{"compound": "Sr2(CN2)I2", "space_group": "C2/m", "method": "r²SCAN+rVV10", "principal component of the electric field gradient at the nitrogen site [×10²¹ V/m²]": 1.37, "(V_xx − V_yy)/V_zz at the N site": 0.35, "absolute value of the nuclear quadrupole coupling constant of nitrogen [MHz]": 0.677, "highest N NQR frequency [MHz]": 0.566, "principal component of the electric field gradient at the iodine site [×10²¹ V/m²]": 6.20, "(V_xx − V_yy)/V_zz at the I site": 0.27}
{"compound": "Ba3CaAl8 intermetallic", "space_group": "R3m", "method": "r2SCAN", "spectral width of the hyperbolic regime [eV]": 0.00, "mean ε2 over 800–2500 nm (interband only, no Drude term)": 40}